Computed values

crystal	symmetry	case	functional	remark	result	experimental value
RuNi₂Pt₂Pd	P4/mmm	-2% isotropic strain within the (001) plane	DFT-PBEsol	-	lattice constant a 2.637 Å; lattice constant c 11.19 Å; density 15.26 g/cm³; mean distance to the nearest neighbour 2.612 Å; shortest distance from Ru to its first shell of neighbours 2.637 Å; longest distance from Ru to its first shell of neighbours 2.695 Å	-
TiFe₄In	F4̄3m	+0.8% isotropic strain within the (111) plane	DFT-PBEsol	doubtful	lattice constant a 6.766 Å; density 8.280 g/cm³; mean distance to the nearest neighbour 2.516 Å; shortest distance from In to its first shell of neighbours 2.790 Å; longest distance from In to its first shell of neighbours 2.936 Å; strain normal to the (111) plane -0.567 %	-
Hf₄BP₃	Pm3̄m	pressurized to 3 GPa	DFT (r2SCAN)	-	lattice constant a 5.101 Å; density 10.23 g/cm³; mean distance to the nearest neighbour 2.551 Å; shortest distance from P to its first shell of neighbours 2.551 Å; longest distance from P to its first shell of neighbours 2.551 Å; change in volume -1.788 %	-
chalcopyrite ZnSiAs₂	-	-3.6% isotropic strain within the (110) plane	hybrid DFT (HSE06)	-	lattice constant a 5.593 Å; lattice constant c 10.53 Å; density 4.915 g/cm³; mean distance to the nearest neighbour 2.336 Å; shortest distance from Zn to its first shell of neighbours 2.404 Å; longest distance from Zn to its first shell of neighbours 2.450 Å	unstrained ZnSiAs2 (chalcopyrite, I-42d): a = 5.59 Å, density 4.7 g/cm³
Ge₂Si₅C	P3m1	pressurized to 12 GPa	DFT (r2SCAN)	-	lattice constant a 3.555 Å; lattice constant c 11.99 Å; density 3.766 g/cm³; mean distance to the nearest neighbour 2.135 Å; shortest distance from C to its first shell of neighbours 1.879 Å; longest distance from C to its first shell of neighbours 1.879 Å	-
Ti₃Sb	Pm3̄n	-	DFT (r2SCAN)	-	lattice constant a 5.207 Å; density 6.242 g/cm³; mean distance to the nearest neighbour 2.680 Å; shortest distance from Ti to its first shell of neighbours 2.603 Å; longest distance from Ti to its first shell of neighbours 3.189 Å	a = 5.217 Å (A15)
CaIrO3-type MnGeO₃	-	-	DFT (r2SCAN)	not the ground state	lattice constant a 2.855 Å; lattice constant b 9.648 Å; lattice constant c 7.023 Å; density 6.029 g/cm³; mean distance to the nearest neighbour 1.958 Å	MnGeO3 (orthopyroxene (enstatite type), Pbca): density 4.777 g/cm³ (X-ray lattice constants)
ordered In₀.₈₇₅Al₀.₁₂₅Sb	Pmm2	-	DFT (r2SCAN)	doubtful: the cell's symmetry or starting geometry may have kept it from a lower structure	lattice constant a 5.727 Å; lattice constant b 5.970 Å; lattice constant c 12.88 Å; mean distance to the nearest neighbour 2.992 Å; shortest distance from In to its first shell of neighbours 2.993 Å; longest distance from In to its first shell of neighbours 3.790 Å	-